formula & symmetry & method & bulk modulus [GPa] \\
\hline
Ca$_3$MgZrO$_6$ & R$\bar{3}$c, no. 167 & DFT (r2SCAN) & 95 \\